Q: What does DFT (PBEsol) give for the Al2 Cu1 Ni1(11-20) surface (space group R3m, rhombohedral) (slab thickness = 6.8 Å)?
A: The N(E) within ~0.2 eV of EF is 0.679 states/eV per atom.

Task: estimate the LDA+SOC result for the P1 S1 U1(100) surface (space group P4/nmm, tetragonal) (slab thickness = 11.1 Å).
Answer: N(E) within ~0.2 eV of EF 1.853 states/eV per atom, largest atomic spin magnetic moment 1.342 μ_B and maximum absolute site-resolved orbital moment m_orb 1.719 μ_B